Task: estimate the DFT-PBEsol result for monoclinic (P21/c) Hf0.5Zr0.5O2 with Gd on 12.5% of the cation sites and F on 6.25% of the anion sites (stress-free, one quasi-random Hf14Zr14Gd4O60F4 cell) (remark: not checked against measurements).
Answer: mean optical dielectric constant 4.89

Task: estimate the r2SCAN+rVV10 result for vacancy-compensated Tm-doped Pca2₁ ZrO2, Tm on 6.25% of cation sites and vacancies on 1.56% of O sites (zero external stress, random alloy modelled by one Zr30Tm2O63 SQS) (remark: not checked against measurements).
Answer: mean optical dielectric constant 4.97

Q: What does DFT (r2SCAN) give for P42/nmc tetragonal ZrO2 containing 6.25% germanium and 6.25% titanium on the metal sites (zero external stress, random alloy modelled by one Zr28Ge2Ti2O64 SQS) (remark: not checked against measurements; the tetragonal cell is distorted, and is tetragonal only on average)?
A: The mean optical dielectric constant is 5.08.

Task: estimate the DFT (r2SCAN) result for Tm-doped m-Hf0.5Zr0.5O2 (P21/c), 12.5 cat% Tm, with 3.12% compensating O vacancies (zero external stress, random alloy modelled by one Hf14Zr14Tm4O62 SQS) (remark: not checked against measurements).
Answer: mean optical dielectric constant 4.56